Calculated properties

Cu2Zn2Ga (P-3m1) / r2SCAN meta-GGA / bulk modulus: 110 GPa
tetragonal CuBa2TeO6 (I4/mmm, #139) / r2SCAN+U / shear modulus: 65 GPa / Young's modulus: 166 GPa
tetragonal VCu2NaS4 (P-42m, #111) / HSE06 hybrid DFT / theoretical band gap: 2.0 eV
MgNiO2 (I41/amd), temperature: 300, grain: 20, mass of: Mg, mass: 58.7 / Boltzmann equation in r2SCAN+U, with Mg's mass set to 58.7 / mean width of the phonons, as a share of their frequency, at 300 K by the Boltzmann equation in r2SCAN+U, with one element's mass changed: 1.54 % / share of the lattice thermal conductivity that is tunnelling between modes at 300 K by the Boltzmann equation in r2SCAN+U, with one element's mass changed: 1.55 % / share of the heat-carrying phonons' scattering that is by four-phonon collisions at 300 K by the Boltzmann equation in r2SCAN+U, with one element's mass changed: 7.2 % / free path beyond which half of the heat is carried at 300 K by the Boltzmann equation in r2SCAN+U, with one element's mass changed: 397.0 nm